First-principles data

r²SCAN+rVV10 shifted to the HSE06 gap predicts that CuAsCl (space group R-3m, #166) has a computed absorption threshold measured from the band-gap energy of 0.26 eV, a threshold energy for direct absorption of 10 per micrometer of 1.66 eV, an α_direct at λ = 589 nm of 18 per μm and an ideal PCE at 0.5 μm absorber thickness (direct transitions only) of 22.3 %.